Calculated properties

According to LAK on r²SCAN geometries, a Zn atom (bonded to 5 O; 3.62 Å from the defect) at an O vacancy holding two H (charge 0; as two H on metals; the missing O was bonded to 3 In and 1 Ga; nearest metals Ga at 1.7 Å, In at 2.1 Å, In at 2.3 Å, In at 2.6 Å and Zn at 3.4 Å) in amorphous InGaZnO4 (remark: such values missed their lab check; a learned potential made the glass) has a ⁶⁷Zn quadrupole coupling C_Q (eQV_zz/h) of 32.6 MHz.